First-principles data

## thermal ALD of RhSi on Si-terminated MnP-type RhSi(011) (axes b < a < c) from Rh(Me-amd)(CO)2, then Si3H8, doses: 10 Pa for 2 s then 100 Pa for 10 s, with 5 s purges, Me-amd: N,N'-dimethylacetamidinate
a mean-field microkinetic model on rev-vdW-DF2 (worse than guessing on published processes) results
remark: this model missed its lab check; growth from the precursor alone may be false; the precursor already loosens a ligand as it lands; the model has no sink for the precursor's carbon, so any that stays limits growth; unlimited, CVD-like growth from an endless supply of gas, with solid C favoured
net Rh growth per cycle (200 °C): 3.5 atoms/nm²
net Si growth per cycle (200 °C): 4.7 atoms/nm²
net Rh growth per cycle (300 °C): 380 atoms/nm²
net Si growth per cycle (300 °C): 500 atoms/nm²
net Rh growth per cycle (400 °C): 14000 atoms/nm²
net Si growth per cycle (400 °C): 19000 atoms/nm²

## Rh deposition on an Rh(111) substrate by thermal ALD with sequential exposures to Rh(C5H7O2)(CO)2 and N2H4, doses: 10 Pa for 2 s then 100 Pa for 10 s, with 5 s purges, acac: acetylacetonate
a mean-field microkinetic model on rev-vdW-DF2 (worse than guessing on published processes) results
remark: this model missed its lab check; the model has no sink for the precursor's carbon, so any that stays limits growth; no growth of Rh, with solid C favoured; that may be false, as this functional puts deposition too far uphill
net Rh growth per cycle (200 °C): 0.082 atoms/nm²